We ran DD-PBE0 on HSE06 geometries on a vacant N site in beta-Si3N4 (charge +2, spin 1/2, on the N site with 3 Si at a mean 1.73 Å, about Cs symmetry, nucleus: Si with 3 N at 1.68 Å, 3.49 Å from the atom with the most spin) (remark: this charge is never the stable one; the isotropic part lacks core polarization) and found that its isotropic ²⁹Si hyperfine coupling a is -85.7 MHz and its axial ²⁹Si hyperfine coupling b (A∥ = a + 2b) is -13.5 MHz.
We ran r²SCAN on HSE06 geometries on interstitial Ru in diamond cubic Si (charge +1, spin 1/2, about D2d symmetry, nucleus: Si with 4 Si at 2.35 Å, 5.95 Å from the atom with the most spin, mean of 4 alike) (remark: the isotropic part lacks core polarization) and found that its isotropic ²⁹Si hyperfine coupling a is -6.24 MHz and its axial ²⁹Si hyperfine coupling b (A∥ = a + 2b) is -0.86 MHz.
When a Cu atom occupying a Si lattice site in 4H-SiC (P63mc) (4H polytype, charge -2, spin 1/2, on the hexagonal site of Si, about Cs symmetry, nucleus: Si with 4 C at 1.85 to 1.91 Å, 3.05 Å from the atom with the most spin, mean of 2 alike) is calculated with r²SCAN on HSE06 geometries (remark: rough, as it's sensitive to the k-mesh; the isotropic part lacks core polarization), the isotropic ²⁹Si hyperfine coupling a is 11.6 MHz and the axial ²⁹Si hyperfine coupling b (A∥ = a + 2b) is -1.19 MHz.
We ran DD-PBE0 on HSE06 geometries on interstitial H adjacent to a vacant O site in alpha-quartz SiO2 (charge 0, spin 1/2, about C1 symmetry, nucleus: Si with 3 O at 1.62 to 1.64 Å, with the most spin) (remark: this charge is never the stable one; the isotropic part lacks core polarization) and found that its isotropic ²⁹Si hyperfine coupling a is -1190 MHz and its axial ²⁹Si hyperfine coupling b (A∥ = a + 2b) is -61.2 MHz.